DFT results

With MS-PBEl, we obtain for MnN2Sc6Zn (R32) a N(E) within ~0.2 eV of E_F of 0.732 states/eV per atom, a spin polarization near E_F of -28.42 % and a highest spin moment of any atom of 4.053 μ_B.
With GGA-PBEsol, we obtain for Co4IrPt2 (R3m) a N(E) within ~0.2 eV of E_F of 1.161 states/eV per atom, a spin polarization near E_F of -28.62 % and a highest spin moment of any atom of 1.766 μ_B.
With vdW-DF-C09, we obtain for MoNbS6Ti (P3m1) (under biaxial strain of +2% in the (0001) plane, other dimensions fixed) (remark: doubtful: the average over energy may be far from the value at the Fermi level itself, and can even change the other way) a N(E) within ~0.2 eV of E_F of 0.505 states/eV per atom.
Calculations on B2FePt (Amm2) (in the unit cell of FeCoB2) with LDA yield a N(E) within ~0.2 eV of E_F of 0.523 states/eV per atom, an average Fermi velocity of 2.790 10⁵ m/s, a spin polarization near E_F of -22.49 % and a highest spin moment of any atom of 0.328 μ_B.
Calculations on CSr3 (Cmme) (pressurized to 1.5 GPa) with optB88-vdW yield a N(E) within ~0.2 eV of E_F of 1.006 states/eV per atom.
Calculations on NbPt2Se4Te2 (Cm) (uniaxial strain ∥ [010]: +0.5%) with r²SCAN+rVV10 yield a N(E) within ~0.2 eV of E_F of 0.466 states/eV per atom, an E_strain of 0.182 meV/atom and a longitudinal stress in uniaxial tension (+) or compression (−) of 0.486 GPa.
With rSCAN, we obtain for HgPbSeTe (P4mm) (remark: doubtful) a N(E) within ~0.2 eV of E_F of 0.411 states/eV per atom.
With r²SCAN, we obtain for Ag6CaLa2 (P6/mmm) a N(E) within ~0.2 eV of E_F of 0.726 states/eV per atom.
Calculations on Al3Fe2RhTa3 (P-62m) with HSE06 yield a N(E) within ~0.2 eV of E_F of 0.265 states/eV per atom.
Calculations on Ni7Si (Fm-3m) with AM05 yield a N(E) within ~0.2 eV of E_F of 1.281 states/eV per atom, a spin polarization near E_F of -63.39 % and a highest spin moment of any atom of 0.602 μ_B.
Calculations on HfMoSe6Zr (R3) with TPSS yield a N(E) within ~0.2 eV of E_F of 0.383 states/eV per atom, a spin polarization near E_F of 70.80 % and a highest spin moment of any atom of 1.606 μ_B.
Calculations on Fe3Mn3Ni2Pt2 (P4mm) (pressurized to 3 GPa) with GAM yield a N(E) within ~0.2 eV of E_F of 0.664 states/eV per atom, a spin polarization near E_F of -36.33 % and a highest spin moment of any atom of 3.774 μ_B.
Calculations on AgIr2Ru4 (Imm2) (pressurized to 4 GPa) with LDA yield a N(E) within ~0.2 eV of E_F of 0.975 states/eV per atom.
With WC, we obtain for CoIr3 (Pm-3m) (biaxially strained by +2.4% in the (001) plane) a N(E) within ~0.2 eV of E_F of 1.515 states/eV per atom and an average Fermi velocity of 3.810 10⁵ m/s.
With TM, we obtain for C5Hf2Nb2W (R3m) (biaxially strained by -0.8% in the (0001) plane) a N(E) within ~0.2 eV of E_F of 0.269 states/eV per atom.
Calculations on Mn2CuIn (F-43m) with r²SCAN yield a N(E) within ~0.2 eV of E_F of 0.463 states/eV per atom, an average Fermi velocity of 4.753 10⁵ m/s, a spin polarization near E_F of -6.60 % and a highest spin moment of any atom of 3.842 μ_B.
Calculations on CuPtZr4 (I422) (biaxially strained by +2% in the (100) plane) with r²SCAN yield a N(E) within ~0.2 eV of E_F of 0.987 states/eV per atom, an E_strain of 5.839 meV/atom and a mean in-plane stress σ_∥ (positive = tensile) of 2.385 GPa.
Calculations on CdPd5 (C2/m) with rMS-RPBEl yield a N(E) within ~0.2 eV of E_F of 1.344 states/eV per atom.
Calculations on LuFeGa5 (P4/mmm) with r²SCAN yield a N(E) within ~0.2 eV of E_F of 0.408 states/eV per atom.
Calculations on LuYMg6 (P4/mmm) (on the lattice of LuYIn6) with r²SCAN (remark: doubtful) yield a N(E) within ~0.2 eV of E_F of 0.785 states/eV per atom.
With GGA-PBEsol, we obtain for NiRh2Ru7 (P3m1) (biaxially strained by -1.5% in the (0001) plane) a N(E) within ~0.2 eV of E_F of 0.954 states/eV per atom, an E_strain of 12.88 meV/atom and a mean in-plane stress σ_∥ (positive = tensile) of -10.86 GPa.
Calculations on Al2NpPd5 (I4/mmm) with r²SCAN (remark: not the ground state) yield a N(E) within ~0.2 eV of E_F of 0.568 states/eV per atom, a spin polarization near E_F of 63.05 % and a highest spin moment of any atom of 3.609 μ_B.
Calculations on A15 InNb3 (under biaxial strain of +2% in the (001) plane, other dimensions fixed) with LDA yield a N(E) within ~0.2 eV of E_F of 1.680 states/eV per atom.
With GGA-PBEsol, we obtain for V3NbAl2N2 (P3m1) (-3% biaxial strain in the (11-20) plane) a N(E) within ~0.2 eV of E_F of 0.593 states/eV per atom, an E_strain of 28.91 meV/atom and a mean in-plane stress σ_∥ (positive = tensile) of -13.07 GPa.
Calculations on Nb2PdS6 (C2/m) (pressurized to 1 GPa) with rVV10 yield a N(E) within ~0.2 eV of E_F of 0.173 states/eV per atom.
With WC, we obtain for Ag2CTa2 (R-3m) a N(E) within ~0.2 eV of E_F of 0.552 states/eV per atom.
Calculations on CuGePd2 (Fm-3m) (in the unit cell of Pd2CuSn) with GGA-PBEsol yield a N(E) within ~0.2 eV of E_F of 0.575 states/eV per atom and an average Fermi velocity of 6.006 10⁵ m/s.
With HSE12s, we obtain for GeLa4Mg3 (P4/mmm) (biaxially strained by +1.5% in the (110) plane) a N(E) within ~0.2 eV of E_F of 0.778 states/eV per atom.
Calculations on Al2Ni3PdTa2 (P3m1) with WC (remark: doubtful: the average over energy may be far from the value at the Fermi level itself, and can even change the other way) yield a N(E) within ~0.2 eV of E_F of 0.544 states/eV per atom.
With GAM, we obtain for Cu2Ni5Ti (I4/mmm) (remark: doubtful: the average over energy may be far from the value at the Fermi level itself, and can even change the other way) a N(E) within ~0.2 eV of E_F of 0.656 states/eV per atom.
With r²SCAN, we obtain for CoRhCl6 (R-3) a N(E) within ~0.2 eV of E_F of 0.613 states/eV per atom, a spin polarization near E_F of -61.94 % and a highest spin moment of any atom of 2.629 μ_B.
Calculations on Nb5Te4 (I4/m) with r²SCAN yield a N(E) within ~0.2 eV of E_F of 0.571 states/eV per atom.